Relaxed structures from a DFT study of P on Si's site near the interface of SiO2 on the polar faces of 4H-SiC

They can include metastable forms and reference structures, such as a clean host or a free molecule. Learned potentials proposed many of the starting structures, and made any amorphous part.

A periodic cell (C91H8O63PSi119, charge -1), relaxed in HSE06:
282
Lattice="11.0972 0 0 -0.4268 11.089 0 -0.8096 0.6209 25.9901" pbc="T T T"
C 4.061 4.652 0.503
C 3.168 7.643 0.637
C 7.962 1.062 0.731
C 4.93 1.647 0.654
C 0.959 5.317 0.744
C 6.22 6.887 0.726
C 8.262 8.984 0.727
C 10.843 0.12 0.776
C 1.883 2.399 0.766
C 10.001 3.079 0.798
C 7.019 3.908 0.804
C 9.148 6.115 0.85
C 0.18 8.305 0.825
C 5.302 9.823 0.793
C 2.311 10.578 0.772
Si 3.624 2.912 1.243
Si 2.764 5.87 1.198
Si 5.717 5.146 1.33
Si 7.029 10.335 1.305
Si 1.452 0.681 1.398
Si 6.587 2.183 1.371
Si 0.602 3.587 1.407
Si 8.722 4.325 1.424
P 7.838 7.348 1.355
Si 4.873 8.092 1.367
Si 1.899 8.834 1.359
Si 9.982 9.517 1.408
Si 4.03 11.057 1.376
Si 9.63 1.372 1.515
Si -0.223 6.607 1.472
C 2.749 5.847 3.139
C 6.588 2.15 3.244
C 3.619 2.906 3.173
C 5.726 5.116 3.212
C 7.872 7.32 3.174
C 4.872 8.082 3.233
C 1.907 8.808 3.241
C 7.031 10.313 3.204
C 4.03 11.046 3.246
C 1.465 0.668 3.273
C 9.594 1.395 3.345
C 0.62 3.611 3.276
C 8.738 4.354 3.279
C -0.221 6.577 3.306
C 9.999 9.528 3.276
Si 2.337 4.132 3.828
Si 4.442 6.348 3.809
Si 6.569 8.592 3.823
Si 6.167 0.423 3.866
Si 3.184 1.18 3.862
Si 0.205 1.897 3.916
Si 8.289 2.629 3.9
Si 5.314 3.385 3.852
Si 10.449 4.845 3.896
Si 7.437 5.573 3.858
Si 1.501 7.074 3.86
Si 9.599 7.805 3.889
Si 3.61 9.316 3.873
Si 0.624 10.023 3.892
Si 8.719 10.759 3.894
C 2.348 4.114 5.741
C 7.446 5.595 5.744
C 4.455 6.332 5.726
C 6.601 8.546 5.726
C 6.172 0.407 5.759
C 3.186 1.163 5.766
C 0.203 1.887 5.798
C 8.298 2.624 5.779
C 5.314 3.371 5.751
C 10.446 4.84 5.775
C 1.496 7.065 5.754
C 9.579 7.797 5.768
C 3.61 9.293 5.766
C 0.623 10.019 5.783
C 8.727 10.745 5.78
Si 1.485 0.659 6.404
Si 9.581 1.387 6.383
Si 6.587 2.13 6.379
Si 3.616 2.883 6.389
Si 0.644 3.62 6.378
Si 8.729 4.354 6.37
Si 5.73 5.104 6.356
Si 2.765 5.835 6.38
Si -0.213 6.57 6.367
Si 7.867 7.319 6.365
Si 4.888 8.056 6.362
Si 1.91 8.79 6.392
Si 10.012 9.524 6.396
Si 7.017 10.267 6.388
Si 4.038 11.017 6.391
C 5.728 5.111 8.244
C -0.212 6.58 8.247
C 7.863 7.331 8.244
C 1.48 0.668 8.298
C 9.578 1.387 8.259
C 6.581 2.122 8.265
C 3.615 2.883 8.293
C 0.647 3.624 8.26
C 8.732 4.356 8.253
C 2.762 5.839 8.282
C 4.89 8.061 8.263
C 1.91 8.794 8.286
C 10.012 9.532 8.286
C 7.016 10.274 8.285
C 4.036 11.019 8.292
Si 10.042 3.103 8.845
Si 6.992 3.855 8.831
Si 9.165 6.113 8.823
Si 7.875 0.913 8.911
Si 4.884 1.648 8.94
Si 1.911 2.398 8.925
Si 4.036 4.607 8.916
Si 1.054 5.344 8.904
Si 6.164 6.829 8.887
Si 3.192 7.563 8.912
Si 0.2 8.299 8.898
Si 8.297 9.045 8.903
Si 5.31 9.781 8.916
Si 2.333 10.521 8.915
Si -0.663 11.264 8.907
C 10.053 3.092 10.708
C 6.983 3.847 10.685
C 9.164 6.12 10.674
C 7.879 0.921 10.825
C 1.909 2.409 10.833
C 4.04 4.607 10.825
C 1.053 5.341 10.818
C 6.167 6.829 10.786
C 3.195 7.566 10.821
C 0.195 8.294 10.792
C 8.296 9.045 10.799
C 5.31 9.782 10.825
C 2.328 10.524 10.807
C -0.667 11.273 10.801
C 4.88 1.649 10.871
Si 8.733 4.353 11.087
Si 1.472 0.674 11.406
Si 9.588 1.423 11.449
Si 6.606 2.163 11.446
Si 5.772 5.091 11.385
Si 2.766 5.841 11.448
Si -0.256 6.559 11.392
Si 7.883 7.298 11.383
Si 1.898 8.797 11.414
Si 10.014 9.541 11.392
Si 7.021 10.279 11.437
Si 3.602 2.9 11.497
Si 0.604 3.619 11.453
Si 4.902 8.058 11.46
Si 4.023 10.996 11.477
C 8.74 4.334 12.812
C 1.477 0.673 13.266
C 5.819 5.077 13.268
C -0.284 6.527 13.295
C 7.902 7.264 13.282
C 1.879 8.791 13.292
C 10.017 9.553 13.264
C 7.019 10.277 13.329
C 9.583 1.449 13.429
C 6.622 2.175 13.381
C 0.564 3.622 13.41
C 2.784 5.854 13.356
C 4.92 8.051 13.406
C 4.02 10.976 13.404
C 3.583 2.918 13.464
Si 10.194 4.788 13.839
Si 7.64 5.432 13.787
Si 9.597 7.809 13.84
Si 8.357 2.877 13.869
Si 4.555 6.294 13.915
Si 1.421 7.066 13.889
Si 0.619 10.041 13.881
Si 8.73 10.771 13.924
Si 6.17 0.427 13.962
Si 3.161 1.143 13.959
Si 0.224 1.869 13.988
Si 5.349 3.411 13.956
Si 2.246 4.193 14.037
Si 6.665 8.522 13.955
Si 3.556 9.211 14.029
C 8.721 4.401 15.129
H 1.264 7.136 15.337
O 4.788 6.157 15.548
O 9.541 7.938 15.473
O 0.671 10.208 15.528
O 6.061 0.448 15.583
O 2.951 1.024 15.592
O 5.51 3.624 15.59
O 6.993 8.557 15.589
O 8.736 10.508 15.557
O 0.424 1.651 15.653
O 1.993 4.481 15.657
O 3.325 8.937 15.651
Si 8.489 8.997 16.117
Si 1.527 0.539 16.213
H 8.705 4.442 16.214
Si 5.181 4.91 16.512
Si 6.209 0.753 17.144
H 10.384 1.753 17.082
Si 2.398 5.133 17.089
O 2.441 6.748 17.091
Si 3.072 8.245 17.107
O 7.438 1.779 17.334
O 3.877 4.57 17.404
O 4.876 1.463 17.748
O 6.264 5.273 17.65
O 8.75 8.94 17.686
O 4.527 8.189 17.797
O 1.222 11.489 17.816
O 10.007 1.548 17.946
O 6.056 10.411 17.864
O 2.076 9.092 18.063
O 1.504 4.592 18.325
Si 8.599 2.157 18.39
O 8.708 3.778 18.52
Si 5.569 9.073 18.638
O 8.939 6.479 18.715
Si 8.385 7.989 18.932
Si 1.476 10.318 18.935
O 6.775 8.077 19.041
Si 4.54 2.218 19.145
Si 5.866 5.036 19.242
O 2.982 2.614 19.285
O 5.472 3.484 19.416
Si 8.684 5.073 19.493
Si 1.876 3.721 19.654
H 4.817 5.935 19.713
O 0.067 10.021 19.657
O 8.168 1.459 19.785
O 4.859 9.558 19.989
O 7.205 5.231 20.13
O 0.519 3.018 20.186
O 2.51 10.656 20.157
O 4.949 1.165 20.288
O 9.047 8.596 20.258
O 9.77 4.853 20.658
Si 4.057 10.765 20.675
Si 10.09 9.689 20.818
O 2.421 4.671 20.876
Si 8.668 1.162 21.287
Si -0.52 3.599 21.299
O 9.241 10.975 21.308
O 9.539 2.457 21.734
O 1.021 6.688 21.781
O -0.24 9.016 22.072
O 7.345 0.934 22.21
Si 1.647 5.247 22.189
O 4.528 10.675 22.221
O 0.412 4.209 22.493
Si 0.187 7.644 22.788
Si 5.619 11.533 23.079
O 9.945 6.837 23.259
O 2.539 5.498 23.51
O 5.205 1.569 23.835
O 1.165 7.931 24.044
O 8.824 4.493 24.126
O 4.141 3.713 24.227
O 9.734 2.049 24.342
O 5.072 6.017 24.319
O 3.947 8.217 24.317
O 6.679 8.259 24.266
O 2.371 10.139 24.337
O 6.168 10.663 24.313
O -0.009 11.272 24.344
O 2.619 1.604 24.377
O 8.702 10.392 24.371
Si 9.565 5.908 24.522
Si 3.683 5.179 24.626
Si 4.074 2.22 24.769
Si 5.33 7.53 24.829
Si 2.439 8.592 24.795
Si 7.313 9.673 24.843
Si 1.492 11.344 24.925
Si 9.629 11.651 24.918
Si 8.778 3.149 25.075
O 7.42 2.184 25.344
O -0.118 5.715 25.319
O 8.511 6.782 25.416
H 0.99 3.028 25.663
H 6.246 4.514 25.7
H -0.653 8.881 25.721
H 4.457 10.461 25.692

A periodic cell (C91H8O63PSi119, charge -1), relaxed in HSE06:
282
Lattice="11.0972 0 0 -0.4268 11.089 0 -0.8096 0.6209 25.9901" pbc="T T T"
C 9.645 5.625 0.42
C 4.123 4.635 0.522
C 4.959 1.633 0.658
C 1.117 5.238 0.713
C 6.153 6.91 0.743
C 3.168 7.622 0.654
C 8.224 9.031 0.749
C 10.865 0.046 0.786
C 7.976 1.045 0.757
C 1.926 2.342 0.771
C 10.082 2.929 0.839
C 7.084 3.9 0.778
C 0.179 8.241 0.799
C 5.3 9.825 0.804
C 2.324 10.54 0.778
Si 3.655 2.895 1.237
Si 2.809 5.834 1.189
Si 8.832 4.272 1.321
Si 5.79 5.135 1.298
Si 1.883 8.796 1.35
Si 7.018 10.346 1.295
Si 1.467 0.636 1.389
Si 6.624 2.191 1.358
Si 0.652 3.55 1.378
Si -0.162 6.488 1.355
P 7.83 7.342 1.392
Si 4.861 8.104 1.355
Si 9.979 9.441 1.383
Si 4.035 11.047 1.373
Si 9.66 1.298 1.521
C 2.765 5.84 3.142
C 6.597 2.16 3.246
C 3.63 2.898 3.17
C 8.751 4.363 3.23
C 5.737 5.118 3.199
C -0.238 6.556 3.246
C 4.862 8.083 3.238
C 1.893 8.8 3.239
C 7.021 10.325 3.214
C 1.469 0.66 3.271
C 0.634 3.6 3.269
C 7.816 7.373 3.253
C 9.991 9.509 3.266
C 4.031 11.04 3.254
C 9.604 1.37 3.357
Si 5.316 3.395 3.841
Si 2.347 4.124 3.82
Si 7.451 5.602 3.827
Si 4.452 6.347 3.828
Si 1.482 7.061 3.83
Si 6.167 0.442 3.868
Si 3.183 1.181 3.858
Si 0.213 1.892 3.92
Si 8.308 2.641 3.873
Si 10.45 4.838 3.868
Si 9.57 7.789 3.862
Si 6.562 8.599 3.859
Si 3.591 9.31 3.869
Si 0.609 10.018 3.879
Si 8.718 10.742 3.909
C 5.312 3.386 5.745
C 2.346 4.125 5.736
C 7.444 5.602 5.732
C 4.454 6.349 5.734
C 1.485 7.071 5.737
C 6.164 0.424 5.762
C 3.181 1.176 5.764
C 0.201 1.895 5.798
C 8.297 2.636 5.764
C 10.444 4.847 5.759
C 9.576 7.802 5.757
C 6.572 8.58 5.759
C 3.597 9.308 5.766
C 0.614 10.028 5.777
C 8.717 10.75 5.79
Si 1.478 0.668 6.399
Si 9.576 1.396 6.377
Si 6.586 2.145 6.371
Si 3.613 2.896 6.382
Si 0.64 3.629 6.37
Si 8.729 4.365 6.357
Si 5.732 5.117 6.35
Si 2.759 5.846 6.373
Si -0.222 6.575 6.355
Si 7.855 7.334 6.351
Si 4.875 8.073 6.375
Si 1.898 8.796 6.382
Si 10.003 9.526 6.391
Si 7.006 10.284 6.403
Si 4.032 11.03 6.389
C 8.729 4.361 8.243
C 5.726 5.116 8.239
C -0.215 6.583 8.239
C 7.858 7.336 8.233
C 1.477 0.671 8.292
C 9.574 1.393 8.254
C 6.58 2.131 8.258
C 3.613 2.888 8.285
C 0.644 3.63 8.254
C 2.756 5.845 8.276
C 4.879 8.068 8.272
C 1.903 8.797 8.278
C 10.007 9.534 8.28
C 7.01 10.286 8.295
C 4.031 11.024 8.289
Si 10.039 3.108 8.84
Si 6.991 3.862 8.828
Si 9.159 6.118 8.814
Si 7.872 0.923 8.913
Si 4.881 1.655 8.935
Si 1.908 2.403 8.918
Si 4.032 4.612 8.909
Si 1.05 5.348 8.901
Si 6.161 6.835 8.882
Si 3.183 7.567 8.913
Si 0.194 8.301 8.894
Si 8.292 9.049 8.898
Si 5.304 9.788 8.922
Si 2.329 10.524 8.912
Si -0.667 11.267 8.9
C 10.051 3.095 10.703
C 6.981 3.85 10.68
C 9.16 6.123 10.665
C 7.876 0.926 10.825
C 1.906 2.411 10.827
C 4.036 4.611 10.819
C 1.05 5.343 10.814
C 6.163 6.833 10.781
C 3.189 7.569 10.82
C 0.191 8.296 10.787
C 8.292 9.047 10.794
C 5.306 9.786 10.827
C 2.325 10.525 10.803
C -0.671 11.275 10.794
C 4.878 1.652 10.867
Si 8.731 4.356 11.083
Si 1.47 0.676 11.403
Si 9.586 1.427 11.448
Si 6.604 2.167 11.445
Si 5.769 5.094 11.381
Si 2.762 5.844 11.448
Si -0.26 6.561 11.388
Si 7.88 7.3 11.379
Si 1.894 8.8 11.415
Si 10.011 9.543 11.388
Si 7.017 10.283 11.436
Si 3.599 2.903 11.495
Si 0.602 3.622 11.45
Si 4.898 8.062 11.459
Si 4.019 11 11.479
C 8.738 4.338 12.807
C 1.474 0.677 13.262
C 5.816 5.081 13.261
C -0.287 6.53 13.289
C 7.899 7.268 13.274
C 1.876 8.796 13.29
C 10.015 9.558 13.258
C 7.017 10.281 13.326
C 9.582 1.452 13.427
C 6.619 2.179 13.377
C 0.562 3.625 13.406
C 2.783 5.858 13.353
C 4.917 8.055 13.402
C 4.018 10.981 13.405
C 3.58 2.921 13.46
Si 10.191 4.791 13.836
Si 7.637 5.436 13.782
Si 9.594 7.813 13.835
Si 8.355 2.882 13.867
Si 4.554 6.297 13.916
Si 1.419 7.07 13.888
Si 0.615 10.046 13.88
Si 8.727 10.774 13.924
Si 6.168 0.433 13.966
Si 3.157 1.146 13.963
Si 0.224 1.871 13.991
Si 5.347 3.415 13.955
Si 2.244 4.197 14.038
Si 6.663 8.525 13.953
Si 3.553 9.214 14.033
C 8.718 4.407 15.124
H 1.258 7.139 15.335
O 4.797 6.16 15.543
O 9.539 7.939 15.464
O 0.666 10.211 15.525
O 6.065 0.459 15.584
O 2.946 1.023 15.593
O 5.512 3.629 15.584
O 6.993 8.557 15.583
O 8.735 10.507 15.553
O 0.428 1.652 15.652
O 1.99 4.485 15.654
O 3.321 8.94 15.65
Si 8.489 8.996 16.118
Si 1.525 0.536 16.225
H 8.7 4.447 16.21
Si 5.186 4.913 16.514
H 10.388 1.776 17.078
Si 2.398 5.135 17.091
O 2.444 6.75 17.078
Si 3.072 8.248 17.113
Si 6.217 0.754 17.151
O 7.444 1.78 17.34
O 3.878 4.571 17.394
O 6.271 5.274 17.646
O 8.756 8.933 17.682
O 4.88 1.456 17.755
O 4.527 8.195 17.795
O 1.219 11.475 17.825
O 10.013 1.545 17.936
O 6.067 10.405 17.853
O 2.074 9.09 18.067
O 1.508 4.594 18.323
Si 8.61 2.156 18.398
O 8.721 3.777 18.523
Si 5.577 9.072 18.638
O 8.952 6.475 18.717
Si 8.39 7.982 18.933
O 6.777 8.065 19.022
Si 1.48 10.309 18.957
Si 4.547 2.218 19.153
Si 5.881 5.034 19.244
O 2.991 2.623 19.285
O 5.487 3.481 19.405
Si 8.703 5.071 19.503
Si 1.882 3.73 19.662
H 4.829 5.931 19.71
O 0.084 10.002 19.693
O 8.19 1.448 19.787
O 4.878 9.564 19.99
O 7.22 5.228 20.129
O 0.527 3.019 20.182
O 2.53 10.651 20.163
O 4.955 1.168 20.299
O 9.034 8.605 20.253
O 9.791 4.851 20.663
Si 4.077 10.764 20.691
Si 10.092 9.666 20.849
O 2.426 4.689 20.873
Si 8.691 1.158 21.294
Si -0.5 3.599 21.313
O 9.262 10.971 21.323
O 9.555 2.456 21.735
O 1.005 6.68 21.809
O -0.284 8.965 22.103
O 7.362 0.935 22.206
Si 1.654 5.252 22.202
O 4.561 10.671 22.233
O 0.451 4.178 22.498
Si 0.145 7.594 22.845
Si 5.649 11.541 23.092
O 9.973 6.768 23.375
O 2.58 5.516 23.498
O 5.216 1.592 23.81
O 1.155 7.958 24.058
O 4.11 3.703 24.242
O 8.859 4.452 24.203
O 6.569 8.349 24.207
O 9.748 1.979 24.334
O 5.113 5.989 24.345
O 3.916 8.133 24.315
O 2.636 1.574 24.393
O 2.425 10.12 24.373
O 8.722 10.329 24.386
O 6.209 10.741 24.361
O 0.014 11.22 24.357
Si 3.705 5.186 24.622
Si 9.538 5.908 24.731
Si 4.087 2.207 24.763
Si 5.334 7.518 24.842
Si 2.441 8.56 24.8
Si 7.302 9.664 24.863
Si 1.513 11.31 24.929
Si 9.641 11.59 24.916
Si 8.832 3.1 25.095
O 0.079 5.696 25.286
O 8.238 6.915 25.267
O 7.455 2.141 25.379
H 1.024 2.986 25.668
H 6.277 4.506 25.674
H -0.651 8.858 25.694
H 4.463 10.455 25.702

A periodic cell (C91H8O63PSi119, net moment 1 μB), relaxed in HSE06:
282
Lattice="11.0972 0 0 -0.4268 11.089 0 -0.8096 0.6209 25.9901" pbc="T T T"
C 4.064 4.646 0.508
C 3.175 7.629 0.637
C 7.966 1.047 0.731
C 4.934 1.637 0.655
C 0.957 5.307 0.739
C 6.221 6.877 0.728
C 8.264 8.973 0.728
C 10.844 0.112 0.777
C 1.885 2.388 0.767
C 10.006 3.066 0.801
C 7.027 3.893 0.796
C 9.152 6.104 0.844
C 0.186 8.294 0.819
C 5.304 9.816 0.79
C 2.316 10.566 0.769
Si 3.628 2.901 1.244
Si 2.758 5.859 1.191
Si 5.73 5.128 1.321
Si 7.028 10.326 1.296
Si 1.459 0.667 1.395
Si 6.593 2.171 1.366
Si 0.605 3.58 1.402
Si 8.726 4.314 1.421
P 7.846 7.333 1.356
Si 4.876 8.089 1.358
Si 1.903 8.824 1.357
Si 9.991 9.504 1.402
Si 4.032 11.048 1.373
Si 9.631 1.365 1.513
Si -0.219 6.598 1.466
C 2.752 5.841 3.133
C 6.594 2.146 3.243
C 3.623 2.899 3.17
C 5.73 5.109 3.205
C 7.877 7.315 3.17
C 4.877 8.073 3.226
C 1.91 8.804 3.239
C 7.035 10.31 3.197
C 4.035 11.038 3.245
C 1.47 0.665 3.27
C 9.6 1.388 3.342
C 0.623 3.606 3.272
C 8.74 4.35 3.276
C -0.216 6.57 3.302
C 10.003 9.52 3.27
Si 2.342 4.125 3.828
Si 4.446 6.341 3.817
Si 6.575 8.587 3.824
Si 6.17 0.422 3.867
Si 3.187 1.177 3.861
Si 0.211 1.893 3.923
Si 8.296 2.624 3.9
Si 5.315 3.381 3.851
Si 10.452 4.839 3.898
Si 7.439 5.571 3.854
Si 1.506 7.07 3.86
Si 9.602 7.802 3.887
Si 3.612 9.31 3.872
Si 0.627 10.022 3.89
Si 8.725 10.753 3.898
C 5.318 3.374 5.747
C 2.35 4.118 5.736
C 7.449 5.598 5.737
C 4.458 6.336 5.723
C 6.603 8.552 5.722
C 6.176 0.409 5.755
C 3.19 1.167 5.762
C 0.206 1.89 5.796
C 8.301 2.626 5.775
C 10.449 4.842 5.772
C 1.499 7.067 5.75
C 9.583 7.799 5.762
C 3.614 9.297 5.762
C 0.627 10.022 5.779
C 8.729 10.748 5.777
Si 1.488 0.662 6.405
Si 9.584 1.389 6.385
Si 6.59 2.131 6.379
Si 3.618 2.886 6.389
Si 0.647 3.622 6.381
Si 8.734 4.356 6.37
Si 5.733 5.107 6.356
Si 2.769 5.837 6.382
Si -0.21 6.571 6.368
Si 7.869 7.322 6.364
Si 4.891 8.059 6.364
Si 1.914 8.792 6.392
Si 10.014 9.526 6.397
Si 7.021 10.27 6.39
Si 4.042 11.02 6.392
C 8.735 4.355 8.247
C 5.732 5.109 8.239
C -0.207 6.579 8.242
C 7.867 7.329 8.237
C 1.484 0.666 8.293
C 9.582 1.386 8.256
C 6.585 2.121 8.26
C 3.619 2.881 8.287
C 0.65 3.624 8.257
C 2.765 5.838 8.278
C 4.894 8.06 8.26
C 1.913 8.793 8.28
C 10.016 9.53 8.28
C 7.019 10.274 8.282
C 4.04 11.017 8.287
Si 10.045 3.101 8.845
Si 6.996 3.854 8.832
Si 9.168 6.111 8.822
Si 7.879 0.913 8.913
Si 4.887 1.647 8.94
Si 1.915 2.397 8.924
Si 4.04 4.604 8.915
Si 1.058 5.343 8.907
Si 6.169 6.828 8.886
Si 3.195 7.562 8.913
Si 0.203 8.297 8.899
Si 8.301 9.042 8.902
Si 5.314 9.78 8.918
Si 2.337 10.519 8.915
Si -0.659 11.262 8.906
C 10.057 3.089 10.705
C 6.988 3.844 10.681
C 9.167 6.117 10.668
C 7.883 0.918 10.821
C 1.913 2.406 10.828
C 4.043 4.605 10.82
C 1.057 5.338 10.815
C 6.17 6.826 10.781
C 3.199 7.564 10.817
C 0.199 8.291 10.787
C 8.3 9.042 10.794
C 5.314 9.78 10.822
C 2.333 10.521 10.802
C -0.663 11.27 10.796
C 4.884 1.646 10.867
Si 8.737 4.35 11.087
Si 1.476 0.671 11.405
Si 9.592 1.421 11.45
Si 6.61 2.16 11.447
Si 5.776 5.089 11.384
Si 2.77 5.839 11.449
Si -0.253 6.556 11.393
Si 7.887 7.295 11.383
Si 1.902 8.795 11.415
Si 10.018 9.538 11.392
Si 7.024 10.276 11.437
Si 3.605 2.897 11.498
Si 0.608 3.617 11.453
Si 4.906 8.056 11.461
Si 4.027 10.994 11.478
C 8.744 4.333 12.81
C 1.48 0.673 13.262
C 5.823 5.076 13.264
C -0.28 6.526 13.292
C 7.906 7.263 13.278
C 1.883 8.79 13.289
C 10.021 9.552 13.26
C 7.024 10.275 13.325
C 9.587 1.447 13.425
C 6.626 2.173 13.377
C 0.568 3.621 13.406
C 2.789 5.853 13.353
C 4.924 8.05 13.402
C 4.024 10.975 13.401
C 3.587 2.917 13.459
Si 10.198 4.786 13.839
Si 7.643 5.43 13.786
Si 9.601 7.808 13.839
Si 8.361 2.876 13.868
Si 4.56 6.292 13.916
Si 1.425 7.066 13.889
Si 0.622 10.04 13.879
Si 8.734 10.769 13.924
Si 6.174 0.426 13.963
Si 3.165 1.142 13.958
Si 0.228 1.867 13.989
Si 5.353 3.41 13.955
Si 2.25 4.191 14.037
Si 6.669 8.521 13.955
Si 3.56 9.209 14.03
C 8.725 4.401 15.127
H 1.266 7.137 15.336
O 4.796 6.155 15.545
O 9.545 7.937 15.469
O 0.675 10.207 15.524
O 6.065 0.447 15.58
O 2.955 1.023 15.588
O 0.429 1.65 15.65
O 5.516 3.623 15.586
O 6.998 8.555 15.585
O 3.329 8.933 15.648
O 8.741 10.506 15.554
O 1.994 4.481 15.653
Si 8.494 8.996 16.118
Si 1.531 0.537 16.213
H 8.708 4.441 16.212
Si 5.186 4.907 16.512
Si 6.215 0.75 17.144
H 10.391 1.756 17.088
Si 2.401 5.131 17.088
O 2.446 6.745 17.085
Si 3.076 8.242 17.107
O 7.444 1.776 17.331
O 3.88 4.564 17.398
O 6.268 5.27 17.649
O 4.882 1.46 17.749
O 8.757 8.939 17.686
O 4.53 8.188 17.796
O 1.225 11.487 17.814
O 10.012 1.544 17.95
O 6.063 10.407 17.86
O 2.078 9.09 18.059
O 1.509 4.589 18.324
Si 8.603 2.155 18.389
O 8.712 3.776 18.519
Si 5.576 9.07 18.636
O 8.947 6.476 18.714
Si 8.39 7.985 18.931
Si 1.48 10.315 18.933
O 6.78 8.073 19.038
Si 4.547 2.217 19.145
Si 5.871 5.035 19.242
O 2.987 2.609 19.285
O 5.476 3.484 19.416
Si 8.688 5.072 19.491
Si 1.881 3.716 19.651
H 4.821 5.934 19.711
O 0.073 10.019 19.659
O 8.171 1.458 19.785
O 4.869 9.557 19.99
O 7.21 5.231 20.13
O 0.524 3.015 20.188
O 2.516 10.652 20.154
O 4.956 1.164 20.291
O 9.05 8.594 20.259
O 9.773 4.85 20.66
Si 4.062 10.763 20.669
Si 10.093 9.688 20.814
O 2.425 4.666 20.877
Si 8.674 1.16 21.283
Si -0.518 3.597 21.295
O 9.247 10.973 21.313
O 9.543 2.454 21.739
O 1.028 6.687 21.781
O -0.24 9.015 22.076
O 7.355 0.928 22.216
Si 1.648 5.242 22.183
O 4.528 10.673 22.221
O 0.412 4.209 22.495
Si 0.187 7.641 22.78
Si 5.625 11.525 23.071
O 9.947 6.829 23.256
O 2.539 5.496 23.511
O 5.219 1.561 23.844
O 8.816 4.485 24.135
O 1.157 7.922 24.05
O 4.135 3.704 24.237
O 9.748 2.044 24.346
O 5.078 6.002 24.331
O 3.949 8.2 24.317
O 6.686 8.245 24.274
O 2.379 10.125 24.344
O 6.168 10.651 24.311
O -0.004 11.26 24.349
O 2.626 1.591 24.38
O 8.707 10.382 24.381
Si 9.568 5.899 24.513
Si 3.681 5.173 24.619
Si 4.08 2.207 24.764
Si 5.334 7.519 24.825
Si 2.44 8.575 24.787
Si 7.314 9.665 24.837
Si 1.498 11.331 24.919
Si 9.634 11.643 24.913
Si 8.785 3.137 25.071
O 7.433 2.162 25.349
O -0.118 5.697 25.317
O 8.519 6.777 25.414
H 0.994 3.017 25.664
H 6.252 4.5 25.693
H -0.645 8.869 25.715
H 4.461 10.451 25.688
